DFT results

1. InGaZnO4 (amorphous, quench rate = 270 K/ps), In atom (neighbours O at 2.14, 2.15, 2.25 and 2.43 Å; nearest metal Zn at 2.86 Å; 3.22 Å from the defect) with the most spin in its sphere at an O vacancy holding one H (charge 0; as H on metal; the missing O was bonded to 2 In and 2 Zn; nearest metals Zn at 1.7 Å, Zn at 1.8 Å, Ga at 2.7 Å, In at 2.7 Å and Ga at 3.3 Å): HSE06 on r²SCAN geometries (remark: not checked against measurements; a learned potential made the glass; it may ionize in a larger cell; this method's Ga and In couplings were 30 to 70% too small in two measured radicals; the isotropic part lacks core polarization; this form is never the stable one in HSE06) isotropic ¹¹⁵In hyperfine coupling 7392 MHz, principal ¹¹⁵In hyperfine value (smallest in size) 7328 MHz, principal ¹¹⁵In hyperfine value (middle in size) 7343 MHz, principal ¹¹⁵In hyperfine value (largest in size) 7505 MHz